{"compound": "Cs₂TlCl₃", "space_group": "Immm", "method": "DFT-PBEsol", "mean electron mass [electron masses]": 0.67}
{"compound": "Cd₄MgIn₃", "space_group": "R3̄m", "method": "PET-OMat-S (machine-learned potential)", "volume [Å³ per atom]": 25.1}
{"compound": "W₃Se₄Te₂", "space_group": "P3m1", "system": "P = 3 GPa", "method": "MN15", "calculated smallest direct gap [eV]": 2.539}
{"compound": "In₂Al₃AsSb₄", "space_group": "R3m", "method": "DFT-r2SCAN", "calculated band gap [eV]": 0.28}
{"compound": "PdPtNi4B2", "space_group": "Amm2", "system": "+1.6% biaxial strain in the (001) plane, other dimensions held", "method": "DFT-HSE06", "remark": "doubtful: it relaxed to a cell whose proportions differ from the given one's by over 8%", "density of states within about 0.2 eV of the Fermi level [states/eV per atom]": 0.333, "energy relative to the unstrained cell [meV/atom]": 7.910, "mean in-plane stress, positive in tension [GPa]": 7.258}
{"compound": "CuAlSiO₄", "space_group": "I4̄", "method": "DFT-PBEsol", "energy of formation [eV per atom]": -2.33}
{"compound": "Mg₃Y₃Au₂Cu", "space_group": "P6̄2m", "method": "PET-OMat-S (machine-learned potential)", "shear modulus (Hill average) [GPa]": 22.64, "Young's modulus (Hill average) [GPa]": 60.63, "elastic constant C11 [GPa]": 87.31, "elastic constant C12 [GPa]": 48.22, "elastic constant C13 [GPa]": 53.84, "elastic constant C33 [GPa]": 78.49}
{"compound": "Au₂Ag₆Bi", "space_group": "Immm", "system": "P = 1.5 GPa", "method": "DFT-r2SCAN", "volume [Å³ per atom]": 18.5}